| Formula | Case | Method | Clamped-ion elastic constant C33 [GPa] |
|---|---|---|---|
| polar orthorhombic (Pca21) ZrO2 with Sc on 12.5% of the cation sites and compensating vacancies on 3.12% of the O sites | (001) film at 0% biaxial strain, one quasi-random Zr28Sc4O62 cell, single domain, axis 1 the long one and 3 along the polarization as counted from fluorite | r2SCAN+rVV10 | 432 |